First-principles data

interstitial oxygen near the interface between amorphous ZrO2 and the underlying amorphous SiO2, on the a-ZrO2 side, 0.6 Å from interface 1, bonds: 2 O at charge +2, 2 Si and 1 Zr at charge -2 by DFT (r2SCAN) (remark: one site in one model; one charge is only metastable; the defect moves or rebonds away from this site; its depth differs with its charge; the same calculation in HSE06 missed its lab check) -> thermodynamic charge-state transition energy (+2/+1) measured from the valence band top of amorphous ZrO2 -0.75 eV
O-deficient site (V_O) with added S close to the a-ZrO2/a-Al2O3 interface, 0.1 angstroms inside the Al2O3 (amorphous) from interface 1 by hybrid DFT (HSE06) (remark: one site in one model; a metastable level; this method missed its lab check) -> thermodynamic charge-state transition energy (+2/+1) measured from the valence band top of amorphous ZrO2 2.60 eV, thermodynamic charge-state transition energy (+1/0) measured from the valence band top of amorphous ZrO2 1.84 eV